Simulation summary

## CeO2 in Fm-3m, fluorite lattice, pulled along [111], free to deform laterally and in shear
r²SCAN results
σ_true (tension, ε = 15%): 11.5 GPa
σ_true (tension, ε = 17.5%): 11.4 GPa
σ_true (tension, ε = 20%): 11.1 GPa

## Ni3Al4 in Ia-3d
rev-vdW-DF2 results
remark: not checked against measurements
temperature-dependent free energy of formation evaluated at 200 °C in the harmonic approximation: -0.616 eV/atom
temperature-dependent free energy of formation evaluated at 300 °C in the harmonic approximation: -0.612 eV/atom
temperature-dependent free energy of formation evaluated at 400 °C in the harmonic approximation: -0.608 eV/atom

## CH3C(C)C(CH)CH3* → CH3C(C)CCH3* + CH* on Ru/Si-terminated RuSi(110) with the CsCl structure
optB88-vdW//rev-vdW-DF2 results
remark: not checked against measurements
ΔE_rxn (species adsorbed separately): 0.22 eV

## N adatom on Mo(110) precovered with 23.2 B atoms per nm², cell cross-section 1.12 nm^2
r2SCAN+rVV10//rev-vdW-DF2 results
remark: the same calculation in rev-vdW-DF2 missed its lab check on clean surfaces
reaction energy of formation from gaseous NH3 and gaseous H2: -0.35 eV
change in adsorption energy relative to the clean surface (positive = weaker binding): 0.60 eV

## dried non-crystalline SiO2 with strained, surface-exposed Si and free OH at an areal density of 1.4 nm⁻², surface O atom (bonded to 2 Si, and to Hf of the adsorbate; 0.8 Å below the adsorbate-free surface's top heavy atom) beside intact adsorbed Hf(OMe)4, at a coverage of 0.69/nm²
HSE06 ΔSCF on r2SCAN+rVV10 geometries results
remark: its lab check passed, but had no case like this; one small patch, and a learned potential made the glass; the surface is metastable, as it has a lower form; at best metastable, as a reacted form is lower
EB(O 1s) (adsorbate-free surface E_vac = 0, calibrated to one experimental line): 537.65 eV
ΔBE(O 1s) vs. the substrate peak: -0.51 eV

## ionization equilibrium [FeCl(H2O)5]⁺ ⇌ H⁺ + [FeCl(OH)(H2O)4] in aqueous media
PBE0-D3(BJ)/SMD//B3LYP-D4 with 12 explicit outer waters results
remark: the same calculation in ωB97M-V/SMD missed its lab check; the method's mean absolute error on like measurements is 2.2 log units
dissociation constant (pKa, 25 °C): 6.8

## amorphous 1:3:2 indium-gallium-zinc oxide, O atom (bonded to 3 Ga; to 3 Ga and 1 Zn without the defect; 3.66 Å from the defect) at an O vacancy (charge +2; the missing O was bonded to 3 Ga; nearest metals Ga at 1.7 Å, Ga at 1.9 Å, Zn at 3.1 Å, Zn at 3.3 Å and Ga at 3.4 Å)
r²SCAN results
remark: not checked against measurements; a learned potential made the glass; includes a lasting rearrangement of the glass; without the cell's charged background, about 0.2 eV higher per unit of positive charge; with the core hole its sign may differ
O 1s binding energy shift in the initial-state approximation, relative to the O mean in the pristine film: 1.08 eV
ΔEB(O 1s, initial state) with respect to the same site in the defect-free cell: 0.24 eV

## Os in P6_3/mmc, tin on an osmium site at an I2-type (0001) stacking fault
r²SCAN results
remark: not checked against measurements; the reference site may not be converged
E_seg at the site nearest the fault plane, negative for binding: -1.011 eV

## elementary step MoOCl* → MoO* + Cl* on Si-terminated MoSi2(10-11) (hexagonal phase)
rev-vdW-DF2 results
dTS(Mo-Cl), breaking bond: 3.16 angstrom
magnitude of the imaginary vibrational wavenumber at the saddle point, slab kept rigid: 89 cm^-1
net Bader charge of the adsorbate at the transition state: -1.47 e
ZPE correction to Ea,fwd: -0.01 eV

## ferroelectric LiTaO3 in R3c, interstitial W
r2SCAN with HSE06 band edges results
remark: a lower state may be missing; an unsure finite-size correction; the guest may have taken a host atom's site; such peaks were too low in GaN
emission peak energy for radiative hole capture in charge state +5: 1.93 eV

## theta-Al2O3, Al-site vacancy, charge 0, spin 3/2, on the Al site with 4 O at a mean 1.77 Å, about C2 symmetry, nucleus: Al with 6 O at 1.82 to 1.95 Å, part of the defect, 3.58 Å from the atom with the most spin
HSE results
remark: the ground state is unsure; the isotropic part lacks core polarization
smallest-magnitude principal component of A(²⁷Al): -7.67 MHz
intermediate-magnitude principal component of A(²⁷Al): -8.57 MHz
²⁷Al principal hyperfine constant Aii (largest in magnitude): -8.91 MHz

## the reaction Ir(MeCp)(chd)* + O* → Ir(cyclo[CH2CHCHCHCHCH])(MeCp)* + OH* on Ir(111), chd: 1,3-cyclohexadiene
harmonic transition-state theory on optB88-vdW//rev-vdW-DF2 results
remark: the same calculation in rev-vdW-DF2 missed its lab check on barriers
log10(kf/s⁻¹) at 200 °C, per site at unit coverages: 1.2
log10(kf/s⁻¹) at 300 °C, per site at unit coverages: 3.5
log10(kf/s⁻¹) at 400 °C, per site at unit coverages: 5.1
base-10 logarithm of the per-site reverse rate constant in s⁻¹ at 300 °C and unit coverages: -15.6

## the gas-phase reaction Y(tBu)Cl2 → YCl2 + tBu
a collision-limit estimate on CCSD(T)//PBE0-D3(BJ) results
remark: not checked against measurements
log10 of an upper bound on the high-pressure rate constant in s⁻¹ at 200 °C: -8.5
log10 of an upper bound on the high-pressure rate constant in s⁻¹ at 300 °C: -3.6
log10 of an upper bound on the high-pressure rate constant in s⁻¹ at 400 °C: -0.2

## free pair of neutral rhenium and gold atoms, lowest state found, classical two-body scattering using the repulsive portion of V(R), COM collision energy
scalar-relativistic CCSD(T) results
remark: not checked against measurements; less sure, as one determinant describes the pair poorly
σMT(E = 100 eV): 5.57 Å²
σMT(E = 300 eV): 3.72 Å²

## monolayer WS2, etch step ClF3(g) → ClF2 (near the surface, with no covalent bond to it) + F (on 1 S), where the ClF2 is held as an anion (ClF3 breaking its Cl-F bond), 1.39 nm² cell
rev-vdW-DF2//r2SCAN+rVV10 results
remark: not checked against measurements
reaction barrier measured from the adsorbed initial state: 0.18 eV
transition-state energy relative to the separated reactants: -0.21 eV
reverse barrier height: 0.12 eV
overall reaction barrier, taken as the greatest climb from any state to one after it: 0.18 eV

## amorphous 2:1:1 indium-gallium-zinc oxide, In atom (bonded to 5 O at 2.05 to 2.20 Å), non-defective cell, melt-quench realization 7
r²SCAN results
remark: such values missed their lab check, which had only other elements; a learned potential made the glass; the sign means little, as η is near 1
¹¹⁵In quadrupolar coupling constant C_Q: 137 MHz
asymmetry parameter η of the electric field gradient tensor: 0.91